{"formula": "Ba2ZnSb2", "sg": "Ibam", "xc": "AMSET without the carriers' screening of phonons (r2SCAN's bands fitted to HSE06's, with spin-orbit coupling)", "AMSET-calculated hole mobility μh at 600 K [cm²/(V s)]": 21, "p-type PF_max (AMSET, 600 K) [μW/(cm K²)]": 9.4, "Seebeck coefficient calculated with AMSET at 600 K and a hole concentration of 10¹⁹ cm⁻³ [μV/K]": 359, "peak p-type ZT at 600 K with an assumed lattice thermal conductivity": 0.41, "second-best-axis μp at 600 K computed with AMSET [cm²/(V s)]": 21, "polar optical phonon scattering rate of holes in the pure crystal at 600 K [per ps]": 156.1}
{"formula": "Zn4SeS3", "sg": "Pmn21", "xc": "AMSET without the carriers' screening of phonons (r2SCAN's bands fitted to HSE06's, with spin-orbit coupling)", "AMSET-calculated hole mobility μh at 600 K [cm²/(V s)]": 8, "p-type PF_max (AMSET, 600 K) [μW/(cm K²)]": 9.1, "Seebeck coefficient calculated with AMSET at 600 K and a hole concentration of 10¹⁹ cm⁻³ [μV/K]": 425, "peak p-type ZT at 600 K with an assumed lattice thermal conductivity": 0.33, "second-best-axis μp at 600 K computed with AMSET [cm²/(V s)]": 8, "polar optical phonon scattering rate of holes in the pure crystal at 600 K [per ps]": 196.0}
{"formula": "SrCa(O2)2", "sg": "C2", "xc": "AMSET without the carriers' screening of phonons (r2SCAN's bands fitted to HSE06's, with spin-orbit coupling)", "AMSET-calculated hole mobility μh at 600 K [cm²/(V s)]": 1, "p-type PF_max (AMSET, 600 K) [μW/(cm K²)]": 1.3, "Seebeck coefficient calculated with AMSET at 600 K and a hole concentration of 10¹⁹ cm⁻³ [μV/K]": 478, "peak p-type ZT at 600 K with an assumed lattice thermal conductivity": 0.07, "second-best-axis μp at 600 K computed with AMSET [cm²/(V s)]": 0.0, "polar optical phonon scattering rate of holes in the pure crystal at 600 K [per ps]": 770.8}
{"formula": "Pb2MgO3", "sg": "Pnma", "xc": "AMSET without the carriers' screening of phonons (r2SCAN's bands fitted to HSE06's, with spin-orbit coupling)", "AMSET-calculated hole mobility μh at 600 K [cm²/(V s)]": 2, "p-type PF_max (AMSET, 600 K) [μW/(cm K²)]": 2.0, "Seebeck coefficient calculated with AMSET at 600 K and a hole concentration of 10¹⁹ cm⁻³ [μV/K]": 440, "peak p-type ZT at 600 K with an assumed lattice thermal conductivity": 0.11, "second-best-axis μp at 600 K computed with AMSET [cm²/(V s)]": 2, "polar optical phonon scattering rate of holes in the pure crystal at 600 K [per ps]": 635.4}
{"formula": "Ga4SiSb2Se", "sg": "I-42m", "xc": "AMSET without the carriers' screening of phonons (r2SCAN's bands fitted to HSE06's, with spin-orbit coupling)", "AMSET-calculated hole mobility μh at 600 K [cm²/(V s)]": 131, "p-type PF_max (AMSET, 600 K) [μW/(cm K²)]": 32.3, "Seebeck coefficient calculated with AMSET at 600 K and a hole concentration of 10¹⁹ cm⁻³ [μV/K]": 324, "peak p-type ZT at 600 K with an assumed lattice thermal conductivity": 0.92, "second-best-axis μp at 600 K computed with AMSET [cm²/(V s)]": 142, "polar optical phonon scattering rate of holes in the pure crystal at 600 K [per ps]": 29.2}
{"formula": "RbNaTe", "sg": "P4/nmm", "xc": "AMSET without the carriers' screening of phonons (r2SCAN's bands fitted to HSE06's, with spin-orbit coupling)", "AMSET-calculated hole mobility μh at 600 K [cm²/(V s)]": 2, "p-type PF_max (AMSET, 600 K) [μW/(cm K²)]": 1.2, "Seebeck coefficient calculated with AMSET at 600 K and a hole concentration of 10¹⁹ cm⁻³ [μV/K]": 412, "peak p-type ZT at 600 K with an assumed lattice thermal conductivity": 0.07, "second-best-axis μp at 600 K computed with AMSET [cm²/(V s)]": 2, "polar optical phonon scattering rate of holes in the pure crystal at 600 K [per ps]": 702.2}
{"formula": "CdAl4Sb4S", "sg": "R3m", "xc": "AMSET without the carriers' screening of phonons (r2SCAN's bands fitted to HSE06's, with spin-orbit coupling)", "AMSET-calculated hole mobility μh at 600 K [cm²/(V s)]": 89, "p-type PF_max (AMSET, 600 K) [μW/(cm K²)]": 6.4, "Seebeck coefficient calculated with AMSET at 600 K and a hole concentration of 10¹⁹ cm⁻³ [μV/K]": 260, "peak p-type ZT at 600 K with an assumed lattice thermal conductivity": 0.32, "second-best-axis μp at 600 K computed with AMSET [cm²/(V s)]": 132, "polar optical phonon scattering rate of holes in the pure crystal at 600 K [per ps]": 42.7}
{"formula": "HgCd3Te4", "sg": "P-43m", "xc": "AMSET without the carriers' screening of phonons (r2SCAN's bands fitted to HSE06's, with spin-orbit coupling)", "AMSET-calculated hole mobility μh at 600 K [cm²/(V s)]": 21, "p-type PF_max (AMSET, 600 K) [μW/(cm K²)]": 10.3, "Seebeck coefficient calculated with AMSET at 600 K and a hole concentration of 10¹⁹ cm⁻³ [μV/K]": 368, "peak p-type ZT at 600 K with an assumed lattice thermal conductivity": 0.44, "second-best-axis μp at 600 K computed with AMSET [cm²/(V s)]": 21, "polar optical phonon scattering rate of holes in the pure crystal at 600 K [per ps]": 148.0}